We ran r²SCAN+rVV10 on a substitutional bromine impurity at the selenium site in paraguanajuatite (Bi2Se3) (Wyckoff position 6c, coordinated by 3 Bi at an average distance of 2.85 Å) and found that its bromine Bader net charge at a total defect charge of +1 is -0.53 e.